{"formula": "MgZn4S5", "sg": "Cmc21", "case": "(530) surface", "xc": "r2SCAN", "γ_surf [J/m2]": 0.52}
{"formula": "ReO2F3", "sg": "Cmce", "case": "(001) surface", "xc": "r²SCAN+rVV10", "VBM depth below vacuum [eV]": 9.33}
{"formula": "Yb2InGe2", "sg": "P4/mbm, No. 127", "xc": "r²SCAN+rVV10", "ρ [g/cm3]": 9.06, "ΔE vs. competing phases [meV atom⁻¹]": -33, "energy of cohesion [eV atom⁻¹]": 3.81, "N(EF) [per eV per atom]": 0.90}
{"formula": "Hf6CN2", "sg": "C2/m, No. 12", "case": "(100) slab", "xc": "r2SCAN", "electron work function [eV]": 3.48}
{"formula": "NiRh3B3", "sg": "Pnma, No. 62", "xc": "r2SCAN", "G [GPa]": 79, "modulus of elasticity [GPa]": 217}
{"formula": "W5Si3", "sg": "I4/mcm, No. 140", "case": "(112) slab", "xc": "LDA", "γ_surf [J/m2]": 2.69}
{"formula": "Fe4BeSi2B", "sg": "I4/mcm, No. 140", "xc": "r2SCAN", "average volume per atom [A^3/atom]": 10.1}
{"formula": "La4Ir2Te", "sg": "R-3m, No. 166", "xc": "r²SCAN+D4", "G [GPa]": 21, "modulus of elasticity [GPa]": 54}
{"formula": "Ag4Sn", "sg": "I4/m, No. 87", "xc": "r²SCAN+rVV10", "G [GPa]": 27, "modulus of elasticity [GPa]": 75}
{"formula": "FeSc3O6", "sg": "R-3, No. 148", "case": "neutral V_O", "xc": "r2SCAN", "total magnetic moment change ΔM upon vacancy formation [μ_B]": 0.28}
{"formula": "Zr9S2", "sg": "I41/amd", "xc": "r2SCAN", "bulk modulus B0 [GPa]": 112}
{"formula": "KTb2CuS4", "sg": "Cmcm, No. 63", "xc": "r²SCAN+rVV10", "ρ [g/cm3]": 5.05, "ΔE vs. competing phases [meV atom⁻¹]": -22}
{"formula": "calcium-ferrite-type CaGa2O4", "sg": "Pnma, No. 62", "case": "Be_Ga", "xc": "the study of a defect (r²SCAN, against HSE06's band edges, with one trapped carrier's self-interaction removed)", "defect formation energy (DFE) with EF at the center of the band gap, under defect-favoring growth conditions [eV]": 1.74}
{"formula": "SrMn2(PO4)2", "sg": "P-1, No. 2", "xc": "r²SCAN+U", "bulk modulus B0 [GPa]": 84}
{"formula": "half-Heusler LiInGe", "case": "(110) slab", "xc": "r²SCAN+rVV10", "γ_surf [J/m2]": 0.83}
{"formula": "Y2MgBe2Si2O10", "sg": "P2_1/c, No. 14", "xc": "HSE06", "calculated smallest valence-to-conduction band separation at the same k-point [eV]": 6.83}
{"formula": "Zr3Tc2Tl", "sg": "P-3m1, No. 164", "xc": "r2SCAN", "formation energy from the elements [eV atom⁻¹]": -0.29}
{"formula": "rhombohedral perovskite LaCuO3", "xc": "r²SCAN+rVV10", "ρ [g/cm3]": 7.32, "ΔE vs. competing phases [meV atom⁻¹]": -49, "energy of cohesion [eV atom⁻¹]": 5.72}
{"formula": "ordered In0.5Ga1.5O3", "sg": "Cm, No. 8", "xc": "r2SCAN", "hydrogenic donor ionization energy ED [meV]": 24.1, "hydrogenic donor radius [angstrom]": 22.1, "static dielectric constant for point-charge screening": 13.5}
{"formula": "Ga2MoO6", "sg": "P4_2/mnm, No. 136", "xc": "G0W0 from r²SCAN, before the exciton", "calculated G₀W₀ quasiparticle gap (excitonic effects neglected) [eV]": 2.03}
{"formula": "RuIr3O8", "sg": "Immm, No. 71", "case": "(211) slab, slab: large", "xc": "r2SCAN", "r²SCAN ΔE_ads(S) [eV]": -0.36}
{"formula": "Mn2Fe4Ga2H", "sg": "P4/mmm, No. 123", "xc": "r2SCAN", "largest atomic magnetic moment [μ_B]": 2.65, "μ_0M_s [T]": 1.79, "modulus of the electron spin polarization P(EF) [%]": 55, "ferromagnetic stabilization energy relative to the lowest competing magnetic order [meV per magnetic atom]": 73}
{"formula": "Tb4Cu4Ga8H", "sg": "P2", "case": "no spin", "xc": "r2SCAN", "ρ [g/cm3]": 8.43, "N(EF) [per eV per atom]": 0.308}
{"formula": "Ag2ZnSiSe4", "sg": "Pc, No. 7", "xc": "HSE06", "calculated smallest valence-to-conduction band separation at the same k-point [eV]": 2.12, "calculated SOC-corrected band gap [eV]": 2.04}